crystal  space group  theory  volume [Å³/atom]
triclinic Cs$_{2}$Li$_{2}$O$_{4}$Ti  P-1, #2  r2SCAN  17
Bi12ScO20  I23  r2SCAN  16
rhombohedral ordered Mg$_{0.5}$Cd$_{0.5}$Te$_{0.5}$Se$_{0.5}$  R3m, #160  HSE06+D3  29
Y6CN2  C2/m  r2SCAN+rVV10  22
scheelite-type caesium perrhenate  -  r2SCAN  21
tetragonal La$_{2}$O$_{5}$Re  I4/m, #87  HSE06  15
rhombohedral CrF$_{6}$Gd  R-3, #148  r2SCAN+U  15
Mn2CoB2  P4/mbm  r2SCAN  9